Calculated properties

Calculations on the initial uptake of tricarbonyl(trimethylenemethane)ruthenium after the inhibitor acetylacetone (enol) (100 Pa; a layer with a one-molecule gap in each cell wherever it stays) on bare TiN(100) versus amorphous SiO<sub>2</sub> with 4.1 OH per nm² (precursor supplied at 10 Pa) with transition-state theory on rev-vdW-DF2//r²SCAN+rVV10 (no better than guessing on published processes) (remark: this method missed its lab check on sticking probabilities; first steps on ideal surfaces, not a film's selectivity; one patch of a glass that a learned potential made; the limits are for a further step that takes 1 s or no time; the reference surface relaxed to a lower form; the slab has a lower form; this approach missed its lab check on selectivity; uptake on TiN(100) may be too low) yield a lower limit of log10 of the uptake rate on TiN(100) over that on SiO<sub>2</sub> at 250 °C of -21.6, a lower limit of log10 of the uptake rate on TiN(100) over that on SiO<sub>2</sub> at 350 °C of -18.3, an upper end of the estimated range of log10 of the TiN(100)-to-SiO<sub>2</sub> uptake rate ratio at 250 °C of -19.2 and an upper end of the estimated range of log10 of the TiN(100)-to-SiO<sub>2</sub> uptake rate ratio at 350 °C of -14.2.